[ωB97M-V/SMD//B3LYP-D4] acid hydrolysis of the Si–O bond in the SiO2 cluster model Si(OH)2F-OSi(OH)3 by aqueous H3O⁺, microsolvated by 4 extra waters, 1 mol/L etchant, associative route (remark: this method missed its lab check; probably too high, as the hydronium must stay beside the bond): E_elec rel. to isolated reactants (TS4, Si-O breaking) = -16.7 kJ mol⁻¹, relative electronic energy of the product complex (separated reactants set to zero) = -42.1 kJ mol⁻¹